{"formula": "MnRbSe2 (1 0 0) surface", "sg": "I-4m2, tetragonal", "case": "5.9 Å film", "xc": "vdW-DF-cx", "spin polarisation near the Fermi level [%]": 12.06, "largest spin moment on one atom [μB]": 4.278}
{"formula": "HgNa2Se2", "sg": "I4/mmm, tetragonal", "case": "Va(Hg)^×, 25-atom cell, from the pure elements", "xc": "TM", "remark": "doubtful: it includes the strain energy of another functional's geometry", "formation energy [eV]": 2.5}
{"formula": "CuRu4Nb3 (1 0 0) surface", "sg": "I4/mmm, tetragonal", "case": "8.8 Å film", "xc": "DFT-PBEsol", "density of states within about 0.2 eV of the Fermi level [states/eV per atom]": 0.710}
{"formula": "Ga5In3As8", "sg": "P1, triclinic", "case": "Va(As)^× (site 8 of 8), 32-atom cell", "xc": "DFT-PBEsol", "calculated widest gap near the Fermi level [eV]": 0.212, "calculated gap between filled and empty levels [eV]": 0.000}
{"formula": "Ga3Cu11", "sg": "Pm, monoclinic", "case": "Si(Ga) (site 1 of 2), 1 in 6", "xc": "DFT-PBEsol", "substitution energy [eV]": 0.0}
{"formula": "Au8ZnAl2", "sg": "P-1", "case": "(100) surface, 9.0 Å film", "xc": "DFT-r2SCAN", "remark": "doubtful: the cells may differ in a second way, such as a distortion that only some of them made, so their differences needn't come from the stated change", "work function [eV]": 4.6}
{"formula": "VHf2C3", "sg": "I4/mmm, tetragonal", "xc": "optB88-vdW", "calculated band gap [eV]": 0.0}
{"formula": "In3Ga2Te5", "sg": "I4/mmm", "case": "(110) surface, 12.1 Å film", "xc": "HSEsol", "calculated band gap [eV]": 0.0}
{"formula": "ScPdP", "sg": "Pnma", "case": "neutral Pd-on-P antisite, 24-atom cell", "xc": "DFT-r2SCAN", "mean outward shift of the defect site's first shell of neighbours [Å]": 0.077, "largest shift of a host atom [Å]": 0.203}
{"formula": "Ru3Ba2O10", "sg": "P-1, triclinic", "case": "H(i)^×, 30-atom cell, from the pure elements", "xc": "DFT-HSE06", "remark": "doubtful: it includes the strain energy of another functional's geometry", "formation energy [eV]": -2.2}
{"formula": "Au3Ca2Sr (1 1 0) surface", "sg": "P4/mmm, tetragonal", "case": "12.9 Å film", "xc": "r2SCAN+SOC", "density of states within about 0.2 eV of the Fermi level [states/eV per atom]": 0.619}
{"formula": "scheelite lutetium orthovanadate", "case": "Ag(Lu), 1 in 8", "xc": "DFT-PBEsol", "substitution energy [eV]": 11.3}
{"formula": "Ba3SeO6", "sg": "R-3, rhombohedral", "case": "Sr(Ba) (6-fold site), 1 in 9", "xc": "DFT-HSE06", "calculated widest gap near the Fermi level [eV]": 4.742, "calculated gap between filled and empty levels [eV]": 4.742}
{"formula": "AlGa3Zn4Ca2", "sg": "P-4m2, tetragonal", "case": "Cd(Zn) (site 2 of 3), 1 in 16", "xc": "DFT-PBEsol", "density of states within about 0.4 eV of the Fermi level [states/eV per atom]": 0.338}
{"formula": "WSTe", "sg": "F-43m", "case": "As substituting for S, 1 in 16", "xc": "r2SCAN+D3(BJ)-ATM", "remark": "doubtful: the cells may differ in a second way, such as a distortion that only some of them made, so their differences needn't come from the stated change", "density of states within about 0.4 eV of the Fermi level [states/eV per atom]": 0.551}
{"formula": "OsMgO4 (0 1 0) surface", "sg": "Cmmm, orthorhombic", "case": "6.5 Å film", "xc": "r2SCAN+D3(BJ)", "calculated band gap [eV]": 0.0}
{"formula": "V3AsN (1 1 0) surface", "sg": "Cmcm, orthorhombic", "case": "11.7 Å film", "xc": "DFT-HSE06", "calculated band gap [eV]": 0.0, "experiment": "bulk V3AsN (filled Re3B type, Cmcm): band gap 0 eV (a metal, no gap)"}
{"formula": "Au3LaSr (0 0 1) surface", "sg": "Cmcm, orthorhombic", "case": "6.9 Å film", "xc": "HSEsol", "work function [eV]": 3.2}
{"formula": "Zn2HgSSe2 (0 1 0) surface", "sg": "Cm, monoclinic", "case": "4.0 Å film", "xc": "DFT-r2SCAN", "electron affinity [eV]": 3.7}
{"formula": "Al3Pt4Sr2Si", "sg": "C222, orthorhombic", "case": "Va(Pt)^× (site 3 of 3), 30-atom cell", "xc": "DFT-r2SCAN", "density of states within about 0.4 eV of the Fermi level [states/eV per atom]": 0.473}
{"formula": "FeMnBaAs2", "sg": "I-4m2, tetragonal", "xc": "HSE03", "calculated band gap [eV]": 0.0}
{"formula": "AlGa4BN4Sb2", "sg": "Cm, monoclinic", "xc": "DFT-HSE06", "remark": "doubtful: it includes the strain energy of another functional's geometry", "formation energy [eV per atom]": 0.0}
{"formula": "Zn2Mg2S3Se", "sg": "Amm2, orthorhombic", "xc": "DFT-PBEsol", "formation energy [eV per atom]": -1.0}
{"formula": "CuNi (0 0 1) surface", "sg": "C2/m, monoclinic", "case": "11.5 Å film", "xc": "DFT-PBEsol", "work function [eV]": 4.5}